First-principles data

- Eu-Hg compound EuHg [Pm-3m, cubic]: HSE mean density of states in a window of roughly ±0.2 eV centred on E_F 0.492 states/eV per atom, spin polarisation of the electronic states near the Fermi level 1.65 %, highest spin moment of any atom 6.985 Bohr magnetons
- NbMo2SiC4 [P3m1, trigonal]: GGA-PBEsol mean density of states in a window of roughly ±0.4 eV centred on E_F 0.473 states/eV per atom
- CoRu3Cu3 [Imm2]: GGA-PBEsol mean density of states in a window of roughly ±0.4 eV centred on E_F 1.108 states/eV per atom, spin polarisation of the electronic states near the Fermi level -16.00 %, highest spin moment of any atom 1.177 Bohr magnetons
- Mg2ZnS2Se [Cmc21], Bi substituting for Zn, 1 in 8: r2SCAN+D4 (remark: doubtful: it includes the strain energy of another functional's geometry) substitution energy 3.13 eV
- Cu2HfSSe2 [C2/m, monoclinic]: HISS theoretical band gap E_g 1.84 eV
- Ba2AuIn4Ge3 [P-4m2]: GGA-PBEsol (remark: doubtful: it relaxed to a cell whose proportions differ from the given one's by over 8%) mean density of states in a window of roughly ±0.4 eV centred on E_F 0.392 states/eV per atom
- Nb-W-Mo compound NbW2Mo [F-43m, cubic], (110) slab, 9.0 Å film: GGA-PBEsol γ_surf 3.21 J m-2
- Cd5SSe2Te2 [Cm], (010) surface, 8.8 Å film: mBEEF electron affinity (EA) 4.11 eV
- Ba2C2Cl [C2/c]: vdW-DF-cx (remark: doubtful: the average over energy may be far from the value at the Fermi level itself, and can even change the other way) mean density of states in a window of roughly ±0.4 eV centred on E_F 0.352 states/eV per atom
- Y-Zr-In compound Y9ZrIn6 [P1, triclinic], middle pair: r²SCAN closest separation of the Zr atom pair 3.694 Å
- Au-In compound Au2In, (101) surface slab, about 9 Å thick, with Cu for the outermost In: GGA-PBEsol average distance from each atom to its closest neighbor 2.750 Å, z_max − z_min of the atomic positions 5.830 Å, distance from a substituent to the closest unsubstituted atom of the slab 2.735 Å
- ScGaAl2N4 (scandium gallium aluminum nitride) [Cmmm, orthorhombic], point defect Si_Ga, 1 in 4: r²SCAN (remark: doubtful) theoretical largest eigenvalue gap in the neighborhood of the Fermi level 2.237 eV
- Ca2Al2O5 [Ima2], Co substituting for Ca, 1 in 8: HSE cell parameter a 14.23 Å, lattice parameter b 5.389 Å, length of lattice vector c 5.221 Å, mean distance between the dopant and its 7 nearest neighbours 2.295 Å, per-atom volume change ΔV/V_0 -1.419 %
- Y6Bi5Te [C2/m], (010) surface, 19.8 Å film: r²SCAN γ_surf 1.07 J m-2
- Ba3Si2As4 [C2/c, monoclinic], point defect Pb_As (next to 2 Si), 1 in 16: PET-OMat-S (machine-learned potential) substitution energy 1.87 eV
- Ba-Sr-Pt-Zn compound BaSrPtZn [R3m, rhombohedral], (11-20) slab, 8.9 Å film: r²SCAN γ_surf 0.56 J m-2
- Au5Ag4Zn [P4/mmm]: SevenNet-0 (machine-learned potential) Hill shear modulus 9.69 GPa, Hill Young's modulus E_H 28.21 GPa, elastic stiffness coefficient c11 114.3 GPa, elastic stiffness coefficient c12 101.1 GPa, elastic stiffness coefficient c13 99.79 GPa, elastic stiffness coefficient c33 121.5 GPa
- IrAlO4 (iridium aluminum oxide) [Cmmm, orthorhombic]: r²SCAN elastic-constant Debye temperature T_D 617.3 K
- Sn2GeTe4 [P-1, triclinic], neutral point defect V_Te (5-fold site), 35-atom cell: HSE mean density of states in a window of roughly ±0.4 eV centred on E_F 0.327 states/eV per atom
- Ta3Ni4 [I4/mmm], (100) surface, 4.7 Å film: EAM (force field) γ_surf 2.19 J m-2
- NpSe3 (neptunium selenide) [P21/m, monoclinic], two-dimensional crystal, 1 layer: HSE06+D3(BJ) E_vac − E_VBM 5.86 eV
- Zr2GaN (zirconium gallium nitride) [R3m, rhombohedral], (11-20) slab, 9.7 Å film: GGA-PBEsol electron work function 3.04 eV
- Ca2SnTe3 (calcium tin telluride) [P-3m1, trigonal], (11-20) slab, 8.9 Å film: TASK E_vac − E_VBM 4.39 eV
- Mg2MnPd3 [P-3m1], (10-10) surface, 7.6 Å film: HSE (remark: not the ground state) net spin moment 0.78 μB/atom
- TiSi2C3 [P3m1]: PET-MAD-S 1.6+D3(BJ) (machine-learned potential) bulk modulus K 198 GPa
- Ni-In compound Ni2In3 [P-3m1, trigonal], point defect Li_Ni, 1 in 12: GGA-PBEsol substitution energy 0.03 eV
- In2GaP2Sb [I-4m2, tetragonal]: HISS theoretical band gap E_g 1.09 eV
- Nb4O5 (niobium oxide) [P42/nmc, tetragonal], point defect Lu_Nb, 1 in 16: r²SCAN cell parameter a 6.682 Å, length of lattice vector c 4.864 Å, mean distance between the dopant and its 5 nearest neighbours 2.177 Å, per-atom volume change ΔV/V_0 1.748 %
- InAl2BP4 [Cm], neutral P vacancy (site 3 of 4), 32-atom cell: r²SCAN highest spin moment of any atom 0.185 Bohr magnetons
- Ti-Co compound TiCo [Pm-3m, cubic], point defect Pb_Ti, 1 in 16: GGA-PBEsol cell parameter a 2.957 Å, mean distance between the dopant and its 8 nearest neighbours 2.679 Å, per-atom volume change ΔV/V_0 1.735 %
- GaSiO3(11-20) slab [P-31m, trigonal], 9.4 Å film: vdW-DF2 E_vac − E_VBM 7.63 eV
- Ir-Ni compound Ir4Ni [I4/m, tetragonal], (100) slab, 6.0 Å film: HSE mean density of states in a window of roughly ±0.2 eV centred on E_F 0.928 states/eV per atom